Calculated properties

Formula, Space group, Method, Remark, Energy of formation [eV/atom]
Ca5MnP4, Cm, r²SCAN, not the ground state, -1.21
VPd2Cu, P4/mmm, HSE, doubtful: it includes the strain energy of another functional's geometry, -0.24